a-SiO₂ (4.1 OH/nm²), reaction OH* + Si(nBu)(OH)3 → C4H11O3Si* + H2O (Si(nBu)(OH)3 = butyltrihydroxysilane), 1.45 nm² cell, gas at 10 Pa by transition-state theory on HSE06-D3(BJ)//r2SCAN+rVV10 (remark: r2SCAN+rVV10 missed its lab check on sticking probabilities; a higher saddle may lie on the way; one patch of a glass that a learned potential made; the adsorbed and transition states count from slightly different forms of the surface; the reference surface relaxed to a lower form; the slab has a lower form) => log10 of the rate constant of the reaction from the adsorbed state in s⁻¹ (250 °C) -1.5
a-HfO₂ (6.7 OH/nm²), reaction [CH3S]* + HfCl4 → Cl* + [CH3S]HfCl3 at a full inhibitor layer of methanethiol (bound by MeSH + OH* → CH3S* + H2O; 3.3 per nm²), less one molecule per cell,, 1.19 nm² cell, gas at 10 Pa by transition-state theory on ωB97M-V//r2SCAN+rVV10 (remark: not checked against measurements; from a constrained structure, not a true saddle; one patch of a glass that a learned potential made; the true top may be higher; with estimated vibrations) => log10 of the rate constant of the reaction from the adsorbed state in s⁻¹ (250 °C) 5.4, log10 of the reaction probability per collision (250 °C) 0.0
clean tungsten (110) surface, reaction Hf(NMe2)4 → C8H23HfN4* + H* (by C-H scission; Hf(NMe2)4 = tetrakis(dimethylamido)hafnium) at a full inhibitor layer of imidazole (bound by imidazole → C3H3N2* + ½ H2; 6.1 per nm²), less one molecule per cell,, 1.48 nm² cell, gas at 10 Pa by transition-state theory on optB88-vdW//r2SCAN+rVV10 (remark: not checked against measurements; the inhibitors move aside, over an unknown barrier; with estimated vibrations) => log10 of the rate constant of the reaction from the adsorbed state in s⁻¹ (250 °C) -10.2
clean TiN(100) surface, reaction RuCpEt(CO)2 → Ru(C5H5)Et(CO)* + CO* (RuCpEt(CO)2 = dicarbonyl(cyclopentadienyl)(ethyl)ruthenium) at a full inhibitor layer of butanethiol (bound by BuSH → C4H9S* + ½ H2; 5.6 per nm²), 1.78 nm² cell, gas at 10 Pa by transition-state theory on rev-vdW-DF2//r2SCAN+rVV10 (remark: not checked against measurements; a structure isn't fully relaxed; from a constrained structure, not a true saddle; its electronic state is in doubt; other bonds change too; the reference layer relaxed to a lower form; with estimated vibrations) => log10 of the rate constant of the reaction from the adsorbed state in s⁻¹ (250 °C) -42.1
clean copper (111) surface, reaction Hf(NMe2)4 → C8H23HfN4* + H* (by C-H scission; Hf(NMe2)4 = tetrakis(dimethylamido)hafnium) at a full inhibitor layer of octylphosphonic acid (bound by OctPO3H2 → PC8H18O3* + ½ H2; 5.4 per nm²), 1.48 nm² cell, gas at 10 Pa by transition-state theory on rev-vdW-DF2//r2SCAN+rVV10 (remark: not checked against measurements; a structure isn't fully relaxed; a surface atom is drawn up, over an unknown barrier; from a constrained structure, not a true saddle; its electronic state is in doubt; the inhibitors move aside, over an unknown barrier; with estimated vibrations) => log10 of the rate constant of the reaction from the adsorbed state in s⁻¹ (250 °C) -39.5
clean ruthenium (0001) surface, reaction CoCp2 → Co(C5H5)* + C5H5* (CoCp2 = bis(cyclopentadienyl)cobalt) at a full inhibitor layer of butanethiol (bound by BuSH → C4H9S* + ½ H2; 5.7 per nm²), 1.57 nm² cell, gas at 10 Pa by transition-state theory on rev-vdW-DF2//r2SCAN+rVV10 (remark: not checked against measurements; from a constrained structure, not a true saddle; the inhibitors move aside, over an unknown barrier; with estimated vibrations) => log10 of the rate constant of the reaction from the adsorbed state in s⁻¹ (250 °C) -38.1